First-principles data

SevenNet-l3i5 (machine-learned potential) predicts that trigonal magnesium beryllium oxide MgBe3O4 (space group P3m1) has an atomic volume of 8.2 Å^3/atom.
revPBE gives an aluminum dopant on a silicon site (next to 1 Co, 6 Ni and 6 Si) in rhombohedral cobalt nickel silicide CoNi3Si4 (space group R3) (doped with 25% aluminum) (remark: doubtful: the average over energy may be far from the value at the Fermi level itself, and can even change the other way) a density of states N(E) averaged over approximately E_F ± 0.4 eV of 0.337 states/eV per atom.